orthorhombic Ca3SiF2 in Cmcm by DFT (LDA) -> hole conductivity effective mass (directional harmonic mean) 0.461 m₀
KScSSe in P3m1 by DFT-HSE06 (remark: doubtful) -> hole conductivity effective mass (directional harmonic mean) 0.497 m₀
LiCuGa2SeS3 in P1 by HSEsol -> hole conductivity effective mass (directional harmonic mean) 0.547 m₀, polycrystalline shear modulus in the Voigt-Reuss-Hill approximation 29.82 GPa, Young's modulus (Voigt–Reuss–Hill average) 77.51 GPa, ω_max(Γ) of the simulation cell 410.6 cm⁻¹, ΔH_mix relative to LiCuGa2Se4 (I-4) and LiCuGa2S4 (I-4) 3.873 meV atom⁻¹, ν_H 0.300
trigonal HfScSbO6 in P312 by DFT-r2SCAN (remark: doubtful) -> hole conductivity effective mass (directional harmonic mean) 1.434 m₀
trigonal W2GaAlY2O12 in P-3 by DFT-r2SCAN (remark: doubtful) -> hole conductivity effective mass (directional harmonic mean) 2.188 m₀
tetragonal Na2KCsTe2 in P4mm by rSCAN -> hole conductivity effective mass (directional harmonic mean) 1.026 m₀
trigonal Cu2Mg2Ca3As4 in P-3m1 by vdW-DF3-opt1 (remark: doubtful: the gap is so narrow that the bands may be inverted) -> hole conductivity effective mass (directional harmonic mean) 0.116 m₀
tetragonal Sc2CuAuTe4 in I-42m by r²SCAN+SOC -> hole conductivity effective mass (directional harmonic mean) 0.831 m₀